{"formula": "first transition state for H3PO4-assisted hydrolysis of the Si–O bond in Si(OH)F2-OSiH3 (SiO2 cluster model) in aqueous solution", "case": "3 further explicit waters, etchant at 1 mol/L, associative path; at this point: Si-O forms", "xc": "B3LYP-D4/C-PCM", "Si-O bond distance (bond to the leaving group) [Å]": 1.641, "magnitude of the unstable-mode frequency [cm⁻¹]": 138, "length of the forming Si–O bond [Å]": 2.229, "angle between the forming bond and the leaving-group bond [degrees]": 81}
{"formula": "second intermediate in the aqueous cleavage of the Si-O bond of Si(OSiH3)2F-OSiH3 (a cluster model of SiO2) by H2O2 (keeping its O-O bond)", "case": "3 further explicit waters, etchant at 1 mol/L, associative path; at this point: adduct", "xc": "B3LYP-D4/C-PCM", "Si-O bond distance (bond to the leaving group) [Å]": 1.860}
{"formula": "third intermediate in the aqueous cleavage of the Si-O bond of Si(OSiH3)2(OH)-OSiH3 (a cluster model of SiO2) by H3PO4 with H3O⁺", "case": "3 further explicit waters, etchant at 1 mol/L, its parts already together, associative path; at this point: adduct", "xc": "B3LYP-D4/C-PCM", "Si-O bond distance (bond to the leaving group) [Å]": 1.999}
{"formula": "the first intermediate in the aqueous cleavage of the Si-O bond of Si(OH)2-O in the ring Si(OH)2O(SiH2O) (a cluster model of strained SiO2) by acid hydrolysis with H3O⁺", "case": "3 further explicit waters, etchant at 1 mol/L, associative path; at this point: adduct", "xc": "B3LYP-D4/C-PCM", "Si-O bond distance (bond to the leaving group) [Å]": 1.737}
{"formula": "transition state in the aqueous cleavage of the Si-O bond of Si(OSiH3)(CH3)2-OSiH3 (a cluster model of a low-k organosilicate) by H3PO4", "case": "3 further explicit waters, etchant at 1 mol/L, direct path with no adduct; at this point: Si-O forms, Si-O breaks and 4 H transfers", "xc": "B3LYP-D4/C-PCM", "Si-O bond distance (bond to the leaving group) [Å]": 1.842, "magnitude of the unstable-mode frequency [cm⁻¹]": 250, "length of the forming Si–O bond [Å]": 2.029, "angle between the forming bond and the leaving-group bond [degrees]": 172}
{"formula": "the first intermediate in the aqueous cleavage of the Si-O bond of Si(OSiH3)3-OH (a cluster model of SiO2) by HF2⁻ with NH4⁺", "case": "3 further explicit waters, etchant at 1 mol/L, its parts already together, associative path; at this point: adduct", "xc": "B3LYP-D4/C-PCM", "Si-O bond distance (bond to the leaving group) [Å]": 1.674, "new-bond length d(Si–F) [Å]": 1.751, "new bond–leaving group bond angle [degrees]": 89}
{"formula": "second transition state in the aqueous cleavage of the Si-O bond of SiH2(OH)-OSiH3 (a cluster model of hydrogen silsesquioxane) by water", "case": "3 further explicit waters, in pure water, associative path; at this point: Si-O breaks and H transfer", "xc": "B3LYP-D4/C-PCM", "Si-O bond distance (bond to the leaving group) [Å]": 1.907, "magnitude of the unstable-mode frequency [cm⁻¹]": 565}
{"formula": "second intermediate in the aqueous cleavage of the Si-O bond of Si(OH)3-OSi(OH)F2 (a cluster model of SiO2) by water (helped by H3PO4)", "case": "3 further explicit waters, etchant at 1 mol/L, associative path; at this point: adduct", "xc": "B3LYP-D4/C-PCM", "Si-O bond distance (bond to the leaving group) [Å]": 1.782}
{"formula": "the transition state in the aqueous cleavage of the Si-O bond of Si(CH3)3-OSiH3 (a cluster model of a low-k organosilicate) by H3PO4 with H3O⁺", "case": "3 further explicit waters, etchant at 1 mol/L, its parts already together, direct path with no adduct; at this point: Si-O forms, Si-O breaks and 2 H transfers", "xc": "B3LYP-D4/C-PCM", "Si-O bond distance (bond to the leaving group) [Å]": 1.899, "magnitude of the unstable-mode frequency [cm⁻¹]": 104, "length of the forming Si–O bond [Å]": 2.309, "angle between the forming bond and the leaving-group bond [degrees]": 179}
{"formula": "first transition structure for H3O⁺-assisted scission of the Si-O bond of SiF3-OSi(OH)2F, a molecular model of SiO2, by HF in water", "case": "3 further explicit waters, etchant at 1 mol/L, its parts already together, associative path; at this point: Si-F forms and H transfer", "xc": "B3LYP-D4/C-PCM", "Si-O bond distance (bond to the leaving group) [Å]": 1.599, "magnitude of the unstable-mode frequency [cm⁻¹]": 200, "length of the forming Si–F bond [Å]": 2.237, "angle between the forming bond and the leaving-group bond [degrees]": 84}
{"formula": "first transition state in the aqueous cleavage of the Si-O bond of SiF3-OSiH3 (a cluster model of SiO2) by HF with HCl", "case": "3 further explicit waters, etchant at 1 mol/L, its parts already together, associative path; at this point: Si-F forms and H transfer", "xc": "B3LYP-D4/C-PCM", "Si-O bond distance (bond to the leaving group) [Å]": 1.596, "magnitude of the unstable-mode frequency [cm⁻¹]": 147, "length of the forming Si–F bond [Å]": 2.274, "angle between the forming bond and the leaving-group bond [degrees]": 82}
{"formula": "first transition state in the aqueous cleavage of the Si-O bond of SiF3-OB(OH)2 (a cluster model of borosilicate glass) by H3PO4", "case": "3 further explicit waters, etchant at 1 mol/L, associative path; at this point: Si-O forms", "xc": "B3LYP-D4/C-PCM", "Si-O bond distance (bond to the leaving group) [Å]": 1.605, "magnitude of the unstable-mode frequency [cm⁻¹]": 82, "length of the forming Si–O bond [Å]": 2.293, "angle between the forming bond and the leaving-group bond [degrees]": 81}
{"formula": "third transition state in the aqueous cleavage of the Si-O bond of Si(OH)3-OTi(OH)3 (a cluster model of a silicate of Ti) by HF", "case": "3 further explicit waters, etchant at 1 mol/L, associative path; at this point: Si-O breaks", "xc": "B3LYP-D4/C-PCM", "Si-O bond distance (bond to the leaving group) [Å]": 2.216, "magnitude of the unstable-mode frequency [cm⁻¹]": 151}
{"formula": "intermediate formed during Si–O scission of the SiO2 model cluster Si(OSiH3)(OH)2-OH by aqueous H3PO4", "case": "3 further explicit waters, etchant at 1 mol/L, associative path; at this point: adduct", "xc": "B3LYP-D4/C-PCM", "Si-O bond distance (bond to the leaving group) [Å]": 2.038}
{"formula": "first transition state in the aqueous cleavage of the Si-O bond of Si(OSiH3)2(OH)-OSiH3 (a cluster model of SiO2) by HF with H3PO4", "case": "3 further explicit waters, etchant at 1 mol/L, its parts already together, associative path; at this point: Si-F forms", "xc": "B3LYP-D4/C-PCM", "Si-O bond distance (bond to the leaving group) [Å]": 1.633, "magnitude of the unstable-mode frequency [cm⁻¹]": 131, "length of the forming Si–F bond [Å]": 2.142, "angle between the forming bond and the leaving-group bond [degrees]": 82}
{"formula": "first transition state in the aqueous cleavage of the Si-O bond of SiH3-OSiH3 (a cluster model of hydrogen silsesquioxane) by HF2⁻", "case": "3 further explicit waters, etchant at 1 mol/L, associative path; at this point: Si-F forms and 2 H transfers", "xc": "B3LYP-D4/C-PCM", "Si-O bond distance (bond to the leaving group) [Å]": 1.684, "magnitude of the unstable-mode frequency [cm⁻¹]": 131, "length of the forming Si–F bond [Å]": 2.184, "angle between the forming bond and the leaving-group bond [degrees]": 82}